DFT results

Calculations on monoclinic MoF5 (molybdenum(V) fluoride) in C2/c, monoclinic with r2SCAN+U+rVV10 yield an effective DOS Nv (T = 300 K) of 1.1e+21 cm^-3, a separation of the two highest valence bands in the VBM spin channel of 0.00 eV and an absolute VBM↑–VBM↓ separation of 2.53 eV.